Compound  Space group  System  Functional  Remark  Result
interstitial H in the Rh(100) subsurface  -  the most weakly bound atom of an adsorbed layer of 10.4 H atoms/nm² (6 per cell), with the others left on the surface, most stable site up to 2.15 Å deep  RPBE on rescaled rev-vdW-DF2 geometries  the same calculation in rev-vdW-DF2 missed its lab check on pure metals  relative energy vs. surface H 0.78 eV
clean Si(001)-2x1, Ge top layer  -  neutral N atom on Si's site, 2.36 nm² cell  RPBE//r²SCAN+rVV10  r2SCAN+rVV10 missed its lab check; includes a rearrangement of the surface  ΔE_seg (L9 → L2), <0 favourable -1.06 eV; third-layer segregation energy between the dimer rows, referenced to the ninth layer, negative if favourable -0.15 eV; segregation energy from layer 9 to layer 3 (beneath a dimer row), negative if favorable -1.10 eV; segregation energy from layer 9 to layer 4 (between dimer rows), negative if favorable -0.16 eV; E_seg(9→4), site below a dimer row, negative = favourable -1.11 eV; layer-9-to-layer-6 segregation energy, negative values favour segregation -0.05 eV
Nb at the coincidence interface of Ru(0001) with bcc Ta(110)  -  one solute atom per 0.76 nm², matched at 6:5 surface cells, rotated by 19.5°, Ta strained by 0.2% and -1.8%  r2SCAN  this method missed its lab check; an idealized interface, with no sites tried inside the Ta; the conductor would break within itself first  free-surface minus interface segregation energy per solute atom (Rice-Wang, negative = embrittling), with the solute on the Ru fracture surface -0.27 eV; change in work of separation per unit area (solute on the Ru fracture surface) -0.06 J/m2
hydroxylated monoclinic HfO2(-111), with 2.3 terminal OH and 2.3 bridging OH per nm²  -  Nb atom (bonded to 5 Cl, and to O of the surface) of intact adsorbed NbCl5, coverage 0.76 per nm²  PBEsol ΔSCF on r²SCAN+rVV10 geometries  its lab check passed, but had no case like this; its calibration, in a metal, may not carry over; a bond of the surface opens; less sure, as electrons probably drifted into a level that the hole pulls down; less sure for a transition metal in a compound  binding energy E_b of the niobium 3d5/2 level with respect to the vacuum level of the surface without adsorbates (calibrated to one measured line) 212.11 eV
bare GaN(10-10)  -  surface N atom (bonded to 3 Ga, and to Ti of the adsorbate; 0.1 Å above the adsorbate-free surface's top heavy atom) beside intact adsorbed Ti(NMe2)4, coverage 1.01 per nm²  r²SCAN ΔSCF on r²SCAN+rVV10 geometries  its lab check passed, but had no case like this; partly dissociated, with a bond stretched by over 18%  binding energy E_b of the nitrogen 1s level with respect to the vacuum level of the surface without adsorbates (calibrated to one measured line) 401.61 eV; nitrogen 1s core-electron binding energy shift (ΔCEBE) from the same level in the substrate -0.18 eV; N 1s XPS shift due to initial-state effects, measured from the substrate's own peak -0.13 eV; final-state component of the N 1s CLS (referenced to the substrate line) -0.05 eV
oxygen interstitial close to the amorphous HfO2/amorphous SiO2 interface  -  2.1 Å into the amorphous HfO2 from interface 2, bonded to 1 Hf + 1 Si at charge 0, bonded to 2 Hf + 1 Si at charge -2, Fermi level at the VBM of amorphous HfO2, against O2 molecules  r2SCAN  one site in one model; its depth differs with its charge; not checked against measurements  formation energy of the defect with charge q = -1 1.56 eV; formation energy of the defect with charge q = -2 2.49 eV
hexagonal titanium  P63/mmc, #194  interstitial He (He_{i}) diffusion, in the fastest direction, along [001]  r²SCAN+rVV10 + harmonic transition-state theory on rescaled r²SCAN geometries and vibrations  not checked against measurements  common logarithm of the diffusion constant in m² s⁻¹ at 100 °C -9.9; common logarithm of the diffusion constant in m² s⁻¹ at 400 °C -7.8; common logarithm of the diffusion constant in m² s⁻¹ at 800 °C -6.8; activation energy for diffusion from the Arrhenius slope at 400 °C 0.34 eV; log10 of the diffusion pre-exponential factor D_0 (m²/s) at 400 °C -5.2
bare W(110)  -  O atom (bonded to S, and to W of the surface) of intact adsorbed MeSO3H, coverage 0.88 per nm²  PBEsol ΔSCF on r²SCAN+rVV10 geometries  its lab check passed, but had no case like this; at best metastable, as a reacted form is lower  O 1s binding energy (referenced to the Fermi level, calibrated to one measured line) 532.68 eV
amorphous In-Ga-Zn-O (In:Ga:Zn = 1:3:6)  -  Ga atom (bonded to 4 O at 1.82 to 1.88 Å), defect-free, quenched sample 8  r2SCAN  such values missed their lab check; a learned potential made the glass  ⁷¹Ga quadrupole coupling constant (C_Q) 6.4 MHz; EFG asymmetry parameter η 0.81
gas-phase protolysis WHCp2I + HI → WCp2I2 + H2  -  -  PBE0-D3(BJ)//ωB97X-D3(BJ)  the same calculation in ωB97M-V missed its lab check on activation energies  activation enthalpy at 298 K relative to the separated reactants on the singlet surface 109.3 kJ mol⁻¹
pristine (0001) facet of hexagonal-phase La2O3  -  I atom (in H2ISi; bonded to Si, and to La of the surface) of reacted SiH2I2 (split into H2ISi (on La and O) and I (on La)), coverage 0.83 per nm²  r²SCAN on r²SCAN+rVV10 geometries  other products may be lower  I Bader charge (ground state) -0.60 e
cubic silver  Fm-3m, #225  tellurium on a silver site at a coherent twin boundary (CTB) on (111), relative to its site in the bulk  PBEsol on rescaled r²SCAN geometries (VASP)  not checked against measurements  segregation energy in a hexagonally stacked layer 0.0 Å from the fault centre -0.047 eV; E_site at d = 2.4 Å from the fault center (cubic layer) -0.046 eV
dimerized Si(100)-(2×1) slab with one Si–NH2 and one Si–H bond per dimer (all Si–NH2 on the same side of the row)  -  band of the twist of CH2 bonded to C and N (mixed with the wag of CH2 bonded to C and N; 3 modes per cell) at the reacting site after the step N-H* + Hf(NEtMe)4 → N-Hf(NEtMe)3* + HNEtMe, 1.2 nm² cell  r²SCAN+rVV10  the product may have lower forms  harmonic vibrational frequency (intensity-weighted average) 1325 cm⁻¹
amorphous ternary oxide containing gallium and zinc in a mole ratio of 1 to 1  -  Zn atom (bonded to 4 O at 1.96 to 2.07 Å), defect-free, quenched sample 4  r2SCAN  such values missed their lab check; a learned potential made the glass  electric quadrupole interaction constant C_Q(⁶⁷Zn) 21.2 MHz; EFG asymmetry parameter η 0.09
Si dangling bond (backed by three Si) with B in place of the Si near the interface of nitrided SiO2 on Si(001)  -  1.4 Å into the Si from interface 1  HSE06  one site in one model; not checked against measurements  passivation reaction energy (negative if exothermic) exchanging atoms with α-rhombohedral B and Si (Fermi level at mid-gap of Si) 0.53 eV
non-crystalline Ga-Sn oxide with Ga and Sn in a 1:1 molar ratio  -  -  r2SCAN  a learned potential made the glass; not checked against measurements  population of 4-fold Ga sites as a share of all Ga 40 %; population of 5-fold Ga sites as a share of all Ga 52 %; population of 6-fold Ga sites as a share of all Ga 7 %